DFT results

| formula | symmetry | system | functional | remark | result |
|---|---|---|---|---|---|
| TiZrC2 | P4/mmm | - | GGA-PBE | - | K0 229 GPa |
| MgCd2SnO4 | Amm2 | uniaxially strained by +1% along [010] | LAK | - | calculated minimum vertical band gap 0.927 eV |
| ZrTe2 | - | two-dimensional (2D) nanosheet | DFT-LDA | - | mean NN distance 2.854 Å; geometric thickness (center to center of the outermost atoms) 3.600 Å; unit-cell parameter a 3.835 Å; mean distance between the tellurium site and the 3 closest atoms 2.854 Å |
| W2RhCo5 | Amm2 | (100) biaxial strain, ε = +2% | PET-OMat-S (machine-learned potential) | - | ⟨σ∥⟩ (tension positive) 9.515 GPa |
| TiScAl2O6 | R3 | - | SevenNet-0 (machine-learned potential) | - | K0 185 GPa |
| ZrTi3Si2Ge2 | Pm | (001) biaxial strain, ε = -0.5% | revPBE | - | electronic DOS in a window of about ±0.2 eV centered on the Fermi energy 0.387 states/eV per atom |
| PdNiSi2 | Pmn21 | +3.6% shear strain between [001] and [100] | r²SCAN | - | electronic DOS in a window of about ±0.2 eV centered on the Fermi energy 0.294 states/eV per atom |
| Mn2AlC2 | Cmmm | - | GGA-PBE | - | electronic DOS in a window of about ±0.2 eV centered on the Fermi energy 0.680 states/eV per atom; spin polarisation of the electronic states near the Fermi level -5.31 %; maximum spin magnetic moment on a single atom 0.393 μB |
| SrCaRuO4 | I4mm | - | GGA-PBE | doubtful | net magnetization 0.04 μB/atom |
| WSTe | R3m | - | PBE0@PBE | - | calculated E_gap 1.52 eV |
| Bi2FeInO6 | R3 | - | r²SCAN | doubtful: it includes the strain energy of another functional's geometry | ΔHf -1.52 eV/atom |
| Pb2SnS4 | Ama2 | - | rSCAN | doubtful | CBM effective mass 0.84 m_e |
| WMo | Ama2 | - | TPSS | - | electronic DOS in a window of about ±0.2 eV centered on the Fermi energy 0.411 states/eV per atom |
| ordered Hf0.25Zr0.75O2 | C222 | +3% biaxial strain in (100), no Poisson relaxation | DFT-LDA | - | strain energy 28.91 meV per atom; ⟨σ∥⟩ (tension positive) 10.94 GPa |
| ordered W0.75Mo0.25O3 | Cm | - | r²SCAN | doubtful | CBM effective mass 0.42 m_e |
| double perovskite LiLa2RuO6 | - | (010) biaxial strain, ε = -0.75% | GGA-PBE | - | CBM effective mass 1.54 m_e |